Calculated properties

DFT-LDA gives cubic Cd$_4$Te$_3$Se (No. 215) (+3% biaxial strain parallel to (111)) a lattice parameter a of 6.397 Å, a theoretical density of 5.792 g/cc, an average distance from each atom to its closest neighbor of 2.712 Å, a shortest Se–X distance (X in the first shell) of 2.659 Å, a maximum first-shell bond length around selenium of 2.680 Å and an ε$_{zz}$ (z normal to the (111) plane) of -2.608 %.